Computed values

O vacancy with added NH near the interface of SiO2 on Si0.5Ge0.5(001) strained to Si, distance from interface 1 into the Si$_{0.5}$Ge$_{0.5}$: 0.3 Å by HSE06 (remark: one site in one model; shallow levels aren't counted) => charge state stable throughout the band gap of Si$_{0.5}$Ge$_{0.5}$ 0.00 e